DFT results

r²SCAN+D3(BJ) run on InGa2Al3P6 (P31m, No. 157) finished: v_t (polycrystal) = 3.777 km s⁻¹, θ_D from the mean sound velocity = 453.6 K
PBEsol run on YCu2GaO4 (P-3m1, No. 164), in the unit cell of ScCu2GaO4 (remark: without LO-TO splitting) finished: highest Γ-point phonon frequency = 810 cm-1
PBE run on SnSi3C2Ge2 (Cm), +1% biaxial strain in the (001) plane, other dimensions held finished: calculated VBM–CBM gap = 0.00 eV
revPBE run on ordered Ge0.5Si0.5O2 (P2_1, No. 4) finished: calculated VBM–CBM gap = 4.42 eV
PET-MAD-S 1.6 (machine-learned potential) run on ordered Cd0.75Zn0.25S (Cm, No. 8) finished: atomic volume = 23.8 Å3/atom
CHGNet 0.3.0 (machine-learned potential) run on Fe2Mo (P6_3/mmc, No. 194), under uniaxial strain of +1% in the [11-20] direction finished: atomic volume = 12.1 Å3/atom
SevenNet-l3i5 (machine-learned potential) run on Mg6WTeO12 (R-3, No. 148) finished: C44 = 68.27 GPa, Poisson's ratio from the Hill-averaged bulk and shear moduli = 0.295, polycrystalline P-wave velocity = 6.511 km s⁻¹, v_t (polycrystal) = 3.509 km s⁻¹, θ_D from the mean sound velocity = 517.7 K
WC run on Y2ScAlN4 (P4mm, No. 99) (remark: doubtful: the gap is so narrow that the bands may be crossed or inverted) finished: calculated lowest direct band-gap energy E_dir = 0.141 eV